Simulation summary

## Ba2NiCu (space group R3m)
optPBE-vdW results
remark: without LO-TO splitting
highest zone-center phonon: 152 cm-1